With r2SCAN+SOC, we obtain for Na2HfBrI5 [I4mm] (remark: doubtful) a conduction-band effective mass of 1.21 m₀.
With PBEsol, we obtain for NiCoAl [Cmcm] a net spin moment of 0.50 μ_B/atom.
With PET-OMat-S (machine-learned potential), we obtain for ordered Mg0.5Cd0.5Pd [Fm-3m] a volume of 17.0 Å3/atom.
Calculations on CsAuClF2 [C2/m] with SCAN yield a calculated bandgap of 1.77 eV.